Computed values

Task: estimate the HSE06 result for HfGaAl2 (P4/mmm) (remark: without LO-TO splitting).
Answer: highest phonon wavenumber at q = 0 (without LO–TO splitting) 308 cm^-1

Q: What does PET-OMat-S+D3(BJ) (machine-learned potential) give for Sb3ScSe2S2Te2 (Cm) (remark: without LO-TO splitting)?
A: The highest phonon wavenumber at q = 0 (without LO–TO splitting) is 262 cm^-1.

Q: What does SevenNet-l3i5 (machine-learned potential) give for ZnTiIrGa (F-43m) (remark: without LO-TO splitting)?
A: The highest phonon wavenumber at q = 0 (without LO–TO splitting) is 237 cm^-1.

Task: estimate the PBEsol result for NbNiCu2 (Pmmn) (remark: without LO-TO splitting).
Answer: highest phonon wavenumber at q = 0 (without LO–TO splitting) 263 cm^-1